Ca6PdBi2 (10-10) (#189), 7.2 Å thick film by BEEF-vdW => N(E) within ~0.2 eV of E_F 0.579 states/eV per atom
Au6In3Sb2 (010) (#14), 11.3 Å thick film by DFT-LDA (remark: doubtful) => N(E) within ~0.2 eV of E_F 0.312 states/eV per atom
Sc2FeCo3 (10-10) (#194), 8.4 Å thick film by r2SCAN meta-GGA => N(E) within ~0.2 eV of E_F 0.775 states/eV per atom, electron spin polarization in an energy window around E_F -32.47 %, highest spin moment of any atom 2.768 μ_B
Zr2TiNi (110) (#99), 4.4 Å thick film by DFT-LDA => N(E) within ~0.2 eV of E_F 1.335 states/eV per atom
Ta2W3Mo4 (P-3m1), (11-20) surface, 4.5 Å film by DFT (PBEsol) => N(E) within ~0.2 eV of E_F 0.938 states/eV per atom
TiHf2NbO8 (Cmmm), (100) surface, 10.1 Å film by optB88-vdW => N(E) within ~0.2 eV of E_F 0.271 states/eV per atom, electron spin polarization in an energy window around E_F 85.02 %, highest spin moment of any atom 0.804 μ_B
PdAuAg4 (100) (#12), 17.0 Å thick film by r2SCAN meta-GGA => N(E) within ~0.2 eV of E_F 0.261 states/eV per atom
La3AuZn2 (110) (#123), 5.3 Å thick film by r2SCAN meta-GGA => N(E) within ~0.2 eV of E_F 1.345 states/eV per atom
TaRh2 (010) (#63), 11.9 Å thick film by DFT (PBEsol) => N(E) within ~0.2 eV of E_F 0.761 states/eV per atom
Ta2CoSi2 (#12) by HSE06 hybrid DFT => N(E) within ~0.2 eV of E_F 0.259 states/eV per atom
Fe3CoNi, thin film exposing the (11-20) face, film thickness ~7 Å by r2SCAN meta-GGA (remark: not the ground state) => N(E) within ~0.2 eV of E_F 0.676 states/eV per atom, electron spin polarization in an energy window around E_F -58.98 %, highest spin moment of any atom 3.227 μ_B
La3Te2S (#164) by DFT-LDA => N(E) within ~0.2 eV of E_F 0.616 states/eV per atom
WRhPt (100) (#44), 6.8 Å thick film by HSE06 hybrid DFT => N(E) within ~0.2 eV of E_F 0.711 states/eV per atom
Ni2GaP (001) (#14), 7.8 Å thick film by DFT-LDA => N(E) within ~0.2 eV of E_F 0.550 states/eV per atom
TaV5W6, thin film exposing the (001) face, slab thickness ca. 13 Å, Miller indices {110} in the underlying cubic lattice, Ti substitution at the outermost V positions by HISS => N(E) within ~0.2 eV of E_F 0.756 states/eV per atom
V2MoAu (#123) by r2SCAN meta-GGA => N(E) within ~0.2 eV of E_F 1.072 states/eV per atom, mean Fermi speed 2.732 10⁵ m/s
Zr2CoNiSb2 (110) (#122), 6.4 Å thick film by DFT (PBEsol) => N(E) within ~0.2 eV of E_F 0.514 states/eV per atom
MgLaPt4Al2 (11-20) (#166), 6.4 Å thick film by r2SCAN meta-GGA => N(E) within ~0.2 eV of E_F 0.500 states/eV per atom
D019 WIr3 (0001), 4.4 Å thick film by BLYP => N(E) within ~0.2 eV of E_F 1.310 states/eV per atom
Sc2ZrN3, (001) film, about 10 Å thick ({110} on the underlying cubic axes), with Y for the outermost Sc by HSE06 hybrid DFT => N(E) within ~0.2 eV of E_F 0.374 states/eV per atom
ZrTaC2 (010) (#59), 4.6 Å thick film by BLYP => N(E) within ~0.2 eV of E_F 0.432 states/eV per atom
Ag3Cu4 (#166) by r2SCAN meta-GGA => N(E) within ~0.2 eV of E_F 0.272 states/eV per atom
Ca2YAu2AgIn3 (010) (#38), 13.5 Å thick film by r2SCAN meta-GGA (remark: doubtful) => N(E) within ~0.2 eV of E_F 0.602 states/eV per atom
Ba2Sr7 (0001) (#164), 12.3 Å thick film by WC (remark: doubtful) => N(E) within ~0.2 eV of E_F 0.771 states/eV per atom
BaPt3 (R-3m), (10-10) surface, 7.9 Å film by DFT-LDA (remark: doubtful) => N(E) within ~0.2 eV of E_F 0.832 states/eV per atom
Nb2Pd (I4/mcm) by DFT (PBEsol) => N(E) within ~0.2 eV of E_F 1.113 states/eV per atom
Y2TeSe (#99) by WC => N(E) within ~0.2 eV of E_F 0.479 states/eV per atom, mean Fermi speed 5.607 10⁵ m/s
CaAgGe2 (010) (#11), 4.2 Å thick film by r2SCAN+SOC => N(E) within ~0.2 eV of E_F 0.693 states/eV per atom
Ni4Au2Sn7 (001) (#12), 8.2 Å thick film by vdW-DF2 => N(E) within ~0.2 eV of E_F 0.634 states/eV per atom
MoPt3 (100) (#139), 3.9 Å thick film by HSE06 hybrid DFT => N(E) within ~0.2 eV of E_F 0.469 states/eV per atom
SrMg2InSn (I4mm), (100) surface, 9.3 Å film by DFT (PBEsol) (remark: doubtful) => N(E) within ~0.2 eV of E_F 0.371 states/eV per atom
Fe5Co6Si (Immm), (001) surface, 11.8 Å film by r2SCAN meta-GGA => N(E) within ~0.2 eV of E_F 0.437 states/eV per atom, electron spin polarization in an energy window around E_F -17.22 %, highest spin moment of any atom 3.199 μ_B